Calculated properties

diamond cubic Si [Fd-3m], interstitial Ni, neutral by GGA-PBEsol (remark: rough, as an atom is too loosely held to be harmonic) → radial force constant k$_r$ between Ni and each of its 3 nearest Si neighbours 4.3 eV/Å², k$_{stretch}$(Ni–Si) for the 4th–6th nearest Si 2.9 eV/Å², bond-stretching force constant k between Ni and its 7th closest Si atom -0.1 eV/Å²